Calculated properties

Crystal & Theory & Remark & low-frequency dielectric constant \\
\hline
a-Si$_{19.9}$Ti$_{5.9}$P$_{4.6}$Zr$_{2.3}$O$_{67.4}$ & r2SCAN & a learned potential made the glass & 5.778 \\